{"compound": "α-AlF3(01-12), five-coordinated site", "system": "reaction Al* + 3 F* + 3 Hacac(g) → Al vacancy + Al(acac)3(g) + 3 HF(g) at a top Al atom (originally bonded to 5 F), 1.92 nm² slab cell", "method": "r2SCAN+rVV10", "remark": "this method missed its lab check on which materials etch", "overall reaction energy per atom removed [eV]": 4.48}